Calculated properties

compound; space group; case; method; result
Ti₂WHfO₈; No. 6; under biaxial strain of -0.5% in the (001) plane; vdW-DF-C09; calculated VBM–CBM gap 0.00 eV
TiHfSi₂; No. 11; -; BLYP; density of states within about 0.2 eV of the Fermi energy 0.268 states/eV per atom
AlGa₂As₃; No. 44; under biaxial strain of -1% in the (001) plane; PBEsol; "lattice constant a 3.973 Å; cell parameter along the b axis 11.91 Å; cell parameter along the c axis 5.714 Å; mass per unit volume 4.806 g/cm³; mean nearest-neighbour distance 2.444 Å; smallest first-neighbour distance of aluminum 2.447 Å"
AlGaInSb₃; No. 44; under biaxial strain of +1% in the (100) plane; PBE; volume 32.6 A^3/atom